Computed values

The Zn_Si defect in Cu2HfSi2 [I4/mmm, No. 139] (1 in 10) was studied in r2SCAN, where its density of states within about 0.4 eV of the Fermi level equals 0.198 states/eV per atom.

GaInRh3S2 [R-3m, No. 166] was studied in PBEsol, where its density of states within about 0.4 eV of the Fermi level equals 0.404 states/eV per atom, its shear modulus (Hill average) equals 54.79 GPa, its Young's modulus (Hill average) equals 143.7 GPa, its elastic constant C11 equals 228.3 GPa, its elastic constant C12 equals 85.04 GPa and its elastic constant C13 equals 75.63 GPa.

Within PBEsol, Sn3Pd3Mg2 [P6_3/mcm, No. 193] is found to have a density of states within about 0.4 eV of the Fermi level of 0.344 states/eV per atom.

Within PBEsol, the neutral V_C defect in Ge7C [P-43m, No. 215] (32-atom cell) is found to have a density of states within about 0.4 eV of the Fermi level of 0.312 states/eV per atom.

The Rh_Ir defect (site 2 of 3) in PtIr5W2 [Amm2, No. 38] (1 in 20) was studied in PBEsol, where its density of states within about 0.4 eV of the Fermi level equals 0.660 states/eV per atom.

AuIr2Lu3Mg3 [P-62m, No. 189] was studied in r2SCAN-L, where its density of states within about 0.4 eV of the Fermi level equals 0.556 states/eV per atom.

Al4CoTi [Amm2, No. 38] was studied in v2-sregTM, where its density of states within about 0.4 eV of the Fermi level equals 0.558 states/eV per atom.

The Si_Ge defect in Sc4Ge3 [I-43d, No. 220] (1 in 12) was studied in HSE06 (remark: doubtful: the average over energy may be far from the value at the Fermi level itself, and can even change the other way), where its density of states within about 0.4 eV of the Fermi level equals 0.392 states/eV per atom.

Within PBEsol, Ag6AuCuSc4 [I4mm, No. 107] is found to have a density of states within about 0.4 eV of the Fermi level of 0.379 states/eV per atom, a highest zone-centre vibration of the computed cell of 242.8 cm⁻¹ and an energy of mixing from Sc2AuAg3 and Sc2CuAg3 in the P4mm structure of 1.213 meV/atom.

Within r2SCAN, the neutral V_Ti defect in ordered Zr0.5Ti0.5Fe [P4/mmm, No. 123] (32-atom cell) (remark: doubtful: the average over energy may be far from the value at the Fermi level itself, and can even change the other way) is found to have a density of states within about 0.4 eV of the Fermi level of 0.460 states/eV per atom.

D011 Al3Ni was studied in MVS, where its density of states within about 0.4 eV of the Fermi level equals 0.252 states/eV per atom.

Within PBEsol, the neutral Au_In defect in InAu3Sc2 [P-3m1, No. 164] (36-atom cell) is found to have a density of states within about 0.4 eV of the Fermi level of 0.517 states/eV per atom.